DFT results

amorphous In-Ga-Zn-O (In:Ga:Zn = 1:1:2), Zn atom (bonded to 4 O; 3.42 Å from the defect) at interstitial H (charge -1; as H on metal; nearest metals Zn at 1.7 Å, Ga at 1.7 Å, Zn at 2.6 Å, Ga at 3.2 Å and In at 3.3 Å) by r2SCAN meta-GGA (remark: not checked against measurements; a learned potential made the glass; usually not the lowest form at this charge; includes a lasting rearrangement of the glass; without the cell's charged background, about 0.2 eV higher per unit of positive charge; with the core hole its sign may differ) -> Zn 1s binding energy shift in the initial-state approximation, relative to the Zn mean in the pristine film -0.52 eV, initial-state ΔBE(Zn 1s) vs. the same atom without the defect -0.08 eV
AlN, scandium-vacancy pair (Sc_Al–V_Al), net magnetization 3 μB (q = 0), 2 μB (q = -1) by HSE06 hybrid DFT (remark: the spin is unsure) -> (0/-1) CTL above the VBM 1.78 eV, (0/-1) CTL below the CBM 3.82 eV
Co(TMEDA)Cl2* + SiCl3* → Co(TMEDA)Cl* + SiCl4* on Co/Si-terminated CoSi2(110), tmeda: tetramethylethylenediamine by optB88-vdW//rev-vdW-DF2 (remark: this method puts whole depositions too far uphill) -> energy of reaction with all species adsorbed separately 0.29 eV
antipolar orthorhombic Pbca Hf0.5Zr0.5O2 with a strontium cation fraction of 3.12% and a compensating oxygen-vacancy concentration of 1.56% of O sites, ε_xx = ε_yy = -1% referred to the polar phase's (111) plane, this phase's own lowest-energy orientation, one SQS realization, Zr16Hf15SrO63 by HSE06 on r2SCAN+rVV10 geometries (remark: not checked against measurements) -> theoretical E_g (counting any defect levels) 5.63 eV
polar Pca2₁ phase of Hf0.5Zr0.5O2 with 6.25 cat.% Sc and Cl on 3.12% of anion sites, mechanically free, single SQS configuration Hf15Zr15Sc2O62Cl2, uniform polarization flip, spacer layers turn polar and polar layers turn into spacers by r2SCAN+rVV10 (remark: this method missed its lab check; real films switch at far lower fields) -> intrinsic switching field from the maximum slope of the energy path, forward 13.0 MV/cm, backward-switching intrinsic E_c, from the steepest gradient of the energy–polarization path 4.2 MV/cm
bare (0001) β-Si3N4, surface Si atom (bonded to 3 N and H; 0.4 Å below the adsorbate-free surface's top heavy atom) beside intact adsorbed Sn(NMe2)4, surface coverage 0.67 nm⁻² by r2SCAN+rVV10 (remark: the surface is metastable, as it has a lower form) -> min. Si-N bond distance 1.61 Å, distance from Si to its farthest bonded N neighbor 1.78 Å, Si-H bond distance 1.66 Å
an extra Ga atom in amorphous Al3O3N, charge +3, Fermi level at mid-gap, mean over cells' lowest sites by HSE06 on r2SCAN geometries (remark: not checked against measurements; a learned potential made the glass) -> solution energy relative to a free Ga atom -1.08 eV
SiO2 (P42/mnm, No. 136), rutile-type, pulled along [110] with all other stress components at zero by r2SCAN meta-GGA -> transverse strain along [001] at 1% tensile strain -0.3 %, transverse strain along [001] at 2.5% tensile strain -0.6 %
H–Si(100)(2×1) with one Si–H bond per dimer atom, N atom (in a molecule with no bond to the surface; bonded to 2 C and Ta; N-C 1.44 to 1.45 Å, N-Ta 2.04 Å; one of 4 alike) of intact adsorbed Ta(NMe2)5, surface coverage 0.85 nm⁻² by r2SCAN ΔSCF on r2SCAN+rVV10 geometries (remark: its lab check passed, but had no case like this) -> N 1s core-level binding energy (CLBE, from the surface's pre-adsorption vacuum level, aligned to one measured peak) 401.94 eV
bare Rh(111), Br atom (bonded to Si, and to Rh of the surface; one of 3 alike) of intact adsorbed SiBr4, coverage 1.01 per nm² by r2SCAN on r2SCAN+rVV10 geometries (remark: at best metastable, as a reacted form is lower) -> initial-state Bader charge of Br (no core hole) -0.57 e, Bader atomic charge q(Br) in the core-hole final state, hole charge counted -0.07 e, core-hole-induced increase in the adsorbate's Bader electron count (overestimates CT) 0.75
cubic diamond (C), fluorine on a lattice site (F_C), q = +2, 1 unpaired spin by HSE06 (partly with r2SCAN force constants) + T-matrix (remark: not checked against measurements; leaves out scattering by the defect's spin or reorientation; from a small supercell, whose images affect the defect strongly) -> ν_res, lowest resonant scattering frequency of phonons, sharp or broad, from phase shifts 8.0 THz
HfF4(100) surface, reaction Hf(OiPr)2* + F* + iPrOH(g) → Hf(OiPr)3* + HF(g) at a top Hf atom (originally bonded to 6 F), surface unit cell of 1.52 nm² by HSE06-D3(BJ)//r2SCAN+rVV10 (remark: not checked against measurements; a state may be metastable) -> reaction energy for uptake of the ligand 0.73 eV
reaction Pt(MeCp)* + O* → Pt* + cyclo[C(CH3)(O)CHCHCHCH]* on Pt(111) by r2SCAN+rVV10//rev-vdW-DF2 (remark: the same calculation in rev-vdW-DF2 missed its lab check; the saddle is only one stage's, and another may be higher; the barrier may be too low, as DFT didn't follow the whole path; DFT didn't follow the whole path) -> energy barrier measured from the isolated adsorbed reactants 1.43 eV
bare Mo(110) surface, band of the rock of CH3 bonded to Si (mixed with the rock of CH3 bonded to Mo and Si; the lower in wavenumber of 2 such; one mode per cell) at the reacting site before the step F* + SiMe3* → SiMe3F (earlier: SiMe3F dissociates at its bond to F), 1.1 nm² supercell by r2SCAN+rVV10 (remark: such values missed their lab check in r2SCAN+rVV10) -> harmonic normal-mode frequency 721 cm-1, harmonic wavenumber with deuterium substituted for hydrogen 533 cm-1
ScF3(100) at its sixfold site, reaction Sc(Me2amd)2* + F* → Sc vacancy + ScF(Me2amd)2(g) (Me2amd = N,N'-dimethylacetamidinate) at a top Sc atom (originally bonded to 6 F), 1.62 nm² cell by rev-vdW-DF2//r2SCAN+rVV10 (remark: not checked against measurements; a state may be metastable; includes a rearrangement of the surface; the vacancy's form may be peculiar to r2SCAN+rVV10) -> energy cost of releasing the etch product from the surface into the gas phase 3.90 eV
fluorinated anatase TiO2(101), with 5.2 terminal F and 5.2 bridging F per nm², after adsorbing 3.4 HF per nm², surface unit cell of 1.16 nm² by r2SCAN+rVV10 (remark: a rebuilt layer, which a real surface needn't reach) -> mean Bader charge before modification of surface Ti bonded to 1 F of the added atoms 2.38 e, mean net atomic charge (Bader) after modification, surface Ti with 1 added F neighbors 2.41 e, average length of intact back bonds to F and O before modification, for surface Ti that bonds to 1 added F 1.944 Å, mean bond length of the unbroken Ti–F and Ti–O backbonds after surface modification (surface Ti bound to 1 of the added F atoms) 1.921 Å